DFT results

TASK predicts that a (110) slab of Zr3RuO (≈9-Å-thick layer, indices in the ordered crystal's lattice basis) has a work function φ of 2.8 eV.
r2SCAN predicts that the (001) TaNb2O6 surface (space group P4_2/mnm) (film thickness 17.5 Å) has a work function φ of 3.2 eV.
r2SCAN predicts that the (10-11) HfNi6Ge6 surface (space group P6/mmm) (film thickness 11.4 Å) has a work function φ of 4.8 eV.
r2SCAN predicts that the (100) CaAu2GaGe surface (space group P4/nmm) (film thickness 8.6 Å) has a work function φ of 3.9 eV.
HSE03 gives a two-dimensional crystal of ZrCl (space group P-3m1) (3 monolayers) a work function φ of 4.5 eV.
HSE06 gives the (100) surface of HfTa2N (space group P4/nmm) (4.9 Å film) a work function φ of 3.4 eV.
LDA predicts that the (10-11) Nb4Rh surface (space group R-3m) (film thickness 11.4 Å) has a work function φ of 4.0 eV.
r2SCAN gives the (100) Y3Co surface (space group Pnma) (film thickness 3.4 Å) a work function φ of 2.7 eV.
r2SCAN predicts that the (11-20) Ag2Cu5 surface (space group R-3m) (film thickness 6.7 Å) has a work function φ of 4.3 eV.
PBEsol predicts that the (110) Y5NiAu4 surface (space group P4/mmm) (film thickness 9.9 Å) has a work function φ of 3.3 eV.
r2SCAN gives the (100) surface of Sn4PSe3 (space group I4/mmm) (5.8 Å film) a work function φ of 4.5 eV.
r2SCAN+SOC predicts that the (10-10) Hf3PtAl3Ge2 surface (space group P-62m) (film thickness 5.9 Å) has a work function φ of 3.6 eV.
r2SCAN predicts that the (110) GeTe2 surface (space group I-42d) (film thickness 12.3 Å) (remark: doubtful) has a work function φ of 5.0 eV.
HSE06 predicts that the (110) HfZr2Ti2N5 surface (space group I4mm) (film thickness 6.6 Å) has a work function φ of 2.2 eV.
HSE06 predicts that the (11-20) Zr2AlC surface (space group R-3m) (film thickness 8.2 Å) has a work function φ of 3.0 eV.
HSE06 gives the (001) Nb2WMo8 surface (space group C2/m) (film thickness 13.6 Å) a work function φ of 3.6 eV.